Computed values

Within RPBE//rev-vdW-DF2, SiH<sub>2</sub>* on Si-terminated t-MoSi<sub>2</sub>(112) (remark: the same calculation in rev-vdW-DF2 missed its lab check) is found to have a formation energy (against SiH4(g) and H2(g)) of -0.24 eV.

Within rev-vdW-DF2, cyclo[CCCHCHCH] adsorbed on Al/Ir-terminated IrAl(110) (remark: this method missed its lab check) is found to have a formation energy (against CH4(g) and H2(g)) of 6.01 eV.

Within r2SCAN+rVV10//rev-vdW-DF2, the cyclo[C(CHCH)CHCHCHCH] surface species on ruthenium (0001) (remark: the same calculation in rev-vdW-DF2 missed its lab check) is found to have a formation energy (against CH4(g) and H2(g)) of 5.85 eV.

Within HISS, V_O defect in the interface region of Al<sub>2</sub>O<sub>3</sub> on GaN(0001) (4.8 Å inside the a-Al<sub>2</sub>O<sub>3</sub> layer, measured from interface 1 with the Ga-face (0001) of GaN, site bonded to 3 Al atoms, with the Fermi level at the GaN VBM and the O<sub>2</sub> molecule as the chemical-potential reference) (remark: one site in one model; a lower structure may be missing; not checked against measurements) is found to have a formation energy (charge +2) of 1.49 eV.